Computed values

We ran PBEsol on Rh9Sb2Ti (P-3m1, #164) and found that its lowest optical phonon at the zone centre (negative if imaginary) is 83.48 cm⁻¹. When SrCaSb (I4/mmm) (at 4 GPa) is calculated with PBEsol, the calculated band gap is 0.00 eV. When ordered LaNiGe0.5Si0.5 (P-6m2, #187) is calculated with PET-OMat-S (machine-learned potential), the shear modulus (Hill average) is 23.82 GPa, the Young's modulus (Hill average) is 65.40 GPa, the elastic constant C11 is 126.6 GPa, the elastic constant C12 is 92.61 GPa, the elastic constant C13 is 59.63 GPa and the elastic constant C33 is 106.7 GPa. When S4SnTi (P-3m1, #164) (+2.25% biaxial strain in the (0001) plane) is calculated with r2SCAN+D3(BJ), the energy relative to the unstrained cell is 10.73 meV/atom and the mean in-plane stress, positive in tension is 3.564 GPa. We ran PBEsol+D3(BJ) on Al2Ga2N3Sb (Amm2, #38) (remark: doubtful: it includes the strain energy of another functional's geometry) and found that its formation energy is -0.35 eV per atom. When FeTa5 (P4/mmm, #123) (-1.2% biaxial strain in the (100) plane) is calculated with PET-OMat-S (machine-learned potential), the volume is 16.8 Å³ per atom. We ran PBEsol on AgNi4Sn (F-43m, #216) (on the lattice of AgCu4Sn) and found that its density of states within about 0.2 eV of the Fermi level is 1.203 states/eV per atom. When CdCsCuTe2 (Cmme, #67) is calculated with PBEsol, the bulk modulus is 17 GPa. When ordered Ba0.5Sr0.5WO4 (I-4m2, #119) is calculated with LDA+U, the mean electron effective mass is 1.00 electron masses. We ran r²SCAN on CdCu2S2Te2Ti (Fmm2, #42) (at 2 GPa) and found that its volume is 23.4 Å³ per atom. We ran PET-OMat-S (machine-learned potential) on Na4CuNCl2 (Immm) and found that its formation energy is -0.96 eV per atom. When Al6AsP3Sb2 (P1, #1) is calculated with LDA (remark: doubtful: it includes the strain energy of another functional's geometry), the formation energy is -0.40 eV per atom. We ran RPA@r2SCAN on CuIr2Pt (Fm-3m, #225) and found that its formation energy is 0.30 eV per atom. We ran LDA on AlBiF6 (R-3, #148) (at 12 GPa) and found that its calculated band gap is 5.16 eV. When Pd3Rb2Se4 (Fmmm, #69) (on the lattice of Cs2Pd3Se4) is calculated with HISS, the calculated smallest direct gap is 2.321 eV. We ran LDA on BiCuGeTe (R3m, #160) and found that its density of states within about 0.2 eV of the Fermi level is 0.185 states/eV per atom, its mean Fermi velocity is 5.560 10⁵ m/s, its shear modulus (Hill average) is 20.66 GPa, its Young's modulus (Hill average) is 55.24 GPa, its elastic constant C11 is 89.96 GPa and its elastic constant C12 is 49.52 GPa.